DFT results

MgAuCu2 in I4/mmm / GGA-PBEsol / bulk modulus 124 GPa
Ag2RuV in P4/nmm, neutral antisite vanadium on the ruthenium sublattice, 32-atom cell / r²SCAN / mean outward shift of the defect site's first shell of neighbours -0.006 Å / largest shift of a host atom 0.053 Å
Pb5Se4Te in Immm, (010) surface, 9.3 Å film / HSE / calculated smallest direct gap 1.237 eV
Cu2LaAsP in Cmcm / GGA-PBEsol / energy of formation -0.74 eV per atom
MgInBi in F-43m, (110) surface, 5.0 Å film / r²SCAN / surface energy 0.46 J/m²
AlRbS2 in C2, neutral V_Rb center, 32-atom cell, from the pure elements / r²SCAN (remark: doubtful: it includes the strain energy of another functional's geometry) / defect formation energy 4.15 eV
LuH2Br, two-dimensional crystal / r2SCAN+rVV10 / ionization potential 4.92 eV
Ta4W3Mo4 in C2/m, (100) surface, 14.3 Å film / DFT-LDA / calculated band gap 0.00 eV
SnCa2O4 in Pbam, Ag_Ca center, 1 in 8 / GGA-PBEsol / net spin moment of the cell 1 μB / largest spin moment on one atom 0.401 μB
TlHg2WF6 (010) in Immm, 7.8 Å film / r²SCAN / mean distance to the nearest neighbour 2.255 Å / distance between the film's outermost nuclei 5.734 Å / shortest distance between two atoms 1.863 Å
GaTi3Zr3Sb2 in P-62m, Pb_Sb center, 1 in 6 / r²SCAN / lattice constant a 7.273 Å / lattice constant c 3.937 Å / mean distance from the doped site to its 9 nearest neighbours 2.955 Å / change in volume per atom 0.614 %
SnHf2S2Se4 in P3m1, P_Se center (site 2 of 4), 1 in 16 / DSH (remark: doubtful) / net spin moment of the cell 0.000 μB / largest spin moment on one atom 0.000 μB
Ta2CuO6 (100) in Imm2, 11.3 Å film / r²SCAN / ionization potential 7.01 eV
W2NbZrN4 (11-20) in P-6m2, 7.3 Å film / HSE / calculated band gap 0.00 eV
CuNi3 (110) in P4/mmm, 7.0 Å film / r²SCAN / work function 4.83 eV
BiZnPd5 in P4/mmm, P_Bi center, 1 in 4 / r²SCAN / substitution energy -0.22 eV
Pu4SO3F4 in I-42m / r²SCAN (remark: doubtful: it includes the strain energy of another functional's geometry) / energy of mixing from PuOF and PuSF in the P4/nmm structure 92.97 meV/atom
SnCdPb2Te4 in R3m, neutral Pb_Te center (next to 3 Pb and 3 Sn), 32-atom cell / HSE / calculated gap between filled and empty levels 0.184 eV
FeRaLiF6 in P312, neutral V_F center, 27-atom cell / HSE / calculated widest gap near the Fermi level 1.921 eV / calculated gap between filled and empty levels 0.430 eV / net spin moment of the cell 14 μB / largest spin moment on one atom 4.263 μB
PbMgSe2 in C2/m, P_Se center (next to 3 Mg and 3 Pb), 1 in 16 / GGA-PBEsol (remark: doubtful: it relaxed to a cell whose proportions differ from the given one's by over 8%) / substitution energy 1.79 eV
BiCuBa2O6 in I4/mmm, neutral V_O center (site 1 of 2), 40-atom cell / rMS-RPBEl / net spin moment of the cell 0.059 μB / largest spin moment on one atom 0.008 μB
Zr5Se4 (110) in I4/m, 14.6 Å film / r2SCAN+SOC / work function 3.42 eV
InB3P2As2 in Amm2, Cd_In center, 25% Cd / r²SCAN / lattice constant a 3.448 Å / lattice constant b 7.209 Å / lattice constant c 10.34 Å / mean distance from the doped site to its 4 nearest neighbours 2.396 Å / change in volume per atom -0.711 %
BiTe2 in C2/m, two-dimensional crystal, 3 layers / TM / ionization potential 4.49 eV